Simulation summary

* VRuAgZn (F-43m): optB88-vdW density of states within about 0.2 eV of the Fermi level 0.938 states/eV per atom, mean Fermi velocity 2.833 10⁵ m/s, spin polarisation near the Fermi level 25.73 %, largest spin moment on one atom 1.251 μB
* triclinic Cd4Hg2S4SeTe (P1), +4.5% biaxial strain in the (001) plane: MACE-MPA-0 (machine-learned potential) lowest optical phonon at the zone centre (negative if imaginary) 18.13 cm⁻¹
* monoclinic AsHSr (P2_1/m), +1.6% biaxial strain in the (010) plane: PET-OMAD-S (machine-learned potential) energy relative to the unstrained cell 2.128 meV/atom, mean in-plane stress, positive in tension 0.957 GPa
* tetragonal Pt2ScSi2 (I4/mmm), on the lattice of ScNi2Si2: DFT-r2SCAN calculated band gap 0.00 eV
* cubic Co2GeSn3 (Pn-3m): DFT-PBEsol bulk modulus 114 GPa
* tetragonal BiCdIO2 (I4mm): mBJ median energy of the optical transitions 6.333 eV
* trigonal HgMg2Te6Zn3 (P3m1): DFT-PBEsol (remark: without LO-TO splitting) highest zone-center phonon frequency 284 cm⁻¹
* monoclinic Ga2Li2SeTe3 (C2): PBE0+SOC calculated smallest direct gap 3.059 eV